Crystal; System; Functional; Remark; Isotropic ⁶⁹Ga hyperfine coupling a [MHz]; Axial ⁶⁹Ga hyperfine coupling b (A∥ = a + 2b) [MHz]
GaN; Cu dopant on a Ga site (Cu_Ga), charge 0, spin 1, about Cs symmetry, nucleus: Ga with 4 N at 1.94 to 1.96 Å, 3.23 Å from the atom with the most spin; PBEsol on HSE06 geometries; the isotropic part lacks core polarization; -14.0; 1.75